r2SCAN+rVV10 gives aluminum(110) grown on PrHg(110) a work of interfacial separation of 1.84 J/m², a shortest interatomic distance across the interface of 2.73 Å and a work function of the film minus that of the substrate of 0.881 eV.
r2SCAN+rVV10 gives ruthenium dioxide (100) grown on calcium titanate (100), lattice match 2 (remark: this method failed a lab check: work of separation) a work of interfacial separation of 1.72 J/m².
r2SCAN+rVV10 gives palladium monotelluride (10-10) grown on cadmium telluride (110) (remark: this method failed a lab check: work of separation) a work of interfacial separation of 0.275 J/m².
r2SCAN+rVV10 gives CuAu-type In0.5Ga0.5As(100) surface a surface energy σ of 0.75 J/m².